harmonic transition-state theory on rev-vdW-DF2 gives HCOOH* dissociation to CHOH* and O* on the Ir(211) surface with 1.6 preadsorbed EtCp ligands per nm² (lateral cell area: 1.82 nm²) (remark: this method missed its lab check on clean surfaces' barriers; any barrier to entering the layer is left out) a log10(reaction probability per collision from the gas) at 300 °C, site blocking by the layer ignored of -0.7. r2SCAN-D4/SMD//B3LYP-D4 predicts that the aqueous oxidation of the Ge-Ge bond of Ge(GeH3)2(OH)-GeH3 (a cluster model of germanium) by H2O2 with HCl (3 further explicit waters, etchant at 1 mol/L, its parts already together, one-step oxidation) (remark: this method missed its lab check) has a G(reactant complex) − G(separated reactants) at 25 °C of 3.2 kJ/mol, a free-energy barrier relative to infinitely separated reactants, 2 Ge-O bonds form, Ge-Ge breaks, O-O breaks, 25 °C of 115.8 kJ/mol and a Gibbs free energy change from the separated reactants to the product complex at 25 °C of -357.2 kJ/mol.